Simulation summary

| formula | symmetry | method | E_f [eV per atom] |
|---|---|---|---|
| Mn3 Nd2 O10 Sr2 | I4/mmm, tetragonal | PBE+U | -2.83 |